Computed values

Task: estimate the rev-vdW-DF2 result for the band of the Ge-H stretch of GeH bonded to three Si (one mode per cell) at the reacting site before the step Cl* + H* → HCl(g) (at neighbouring atoms of two dimers in one row (Si-Cl and Ge-H)) on otherwise pristine 2×1-reconstructed silicon (001) surface (cell area 2.4 nm²).
Answer: mean bond length ⟨r⟩ of the stretching bonds 1.549 Å

Task: estimate the r2SCAN+rVV10 result for the band of the antisymmetric Si-O stretch of O bonded to two Si (one mode per cell) at the reacting site after the step O-H* + Si(nPr)(OMe)3 → O-Si(nPr)(OMe)2* + MeOH on α-cristobalite SiO2(101) surface with 4.9 single silanol groups per nm² (cell area 1.6 nm²) (remark: the product may have lower forms).
Answer: mean bond length ⟨r⟩ of the stretching bonds 1.615 Å, bond-projected interatomic force constant in Cartesian coordinates 26.3 eV/Å² and proportion of the band due to the named motion 71 %